{"compound": "rhombohedral MgGeO₃", "space_group": "#155", "system": "+1.6% (11-20) biaxial strain, out-of-plane dimension fixed", "method": "PBE", "energy relative to the unstrained structure [meV/atom]": 5.746, "average in-plane stress (tensile positive) [GPa]": 6.004}